Compound  Space group  System  Theory  Remark  Result
CrFeAlSb  P21  -2% uniaxial strain along [001]  GGA-PBE  -  cell volume per atom 15.2 Å3/atom
Mg3Be3Zn2S8  C2/m  -  GGA-PBE  -  distance from magnesium to the closest atom in its first coordination shell 2.447 angstrom; longest Mg–X distance (X = first-shell neighbor) 2.867 angstrom
Mg2AgCd  Fm-3m  at 8 gigapascals  GGA-PBE  -  mean density of states in a window of roughly ±0.2 eV centred on E_F 0.247 states/eV per atom; mean carrier speed at the Fermi energy 13.20 10⁵ m/s
SnSi4C5  I-4m2  -1.5% biaxial strain in the (100) plane  DFT-LDA  doubtful  directionally averaged hole effective mass (harmonic mean) 0.556 m₀